Simulation summary

1. (10$\bar{1}$4) NaAlS$_{2}$ surface (R$\bar{3}$m): r2SCAN+rVV10 E$_{surf}$ 0.45 J m⁻²
2. (20$\bar{1}$) Sr$_{5}$Pt$_{2}$Zn$_{5}$ surface (C2/m): r²SCAN E$_{surf}$ 0.57 J m⁻²
3. (010) AgScHfSe$_{4}$ surface (Pm): r²SCAN E$_{surf}$ 0.53 J m⁻²
4. (010) SrY$_{4}$Si$_{3}$O$_{13}$ surface (P1): r²SCAN E$_{surf}$ 1.10 J m⁻²
5. Bi3Ti3O11 (Pn-3), (100) surface: r²SCAN E$_{surf}$ 0.74 J m⁻²
6. (10$\bar{1}$0) ZrV$_{17}$B$_{36}$ surface (P6/mmm): GGA-PBEsol E$_{surf}$ 3.43 J m⁻²
7. (001) Ni$_{2}$Pd$_{3}$Pt$_{5}$ surface (P4/mmm): r²SCAN E$_{surf}$ 1.76 J m⁻²
8. (130) YHf$_{2}$GaN surface (Cmcm): r²SCAN E$_{surf}$ 1.56 J m⁻²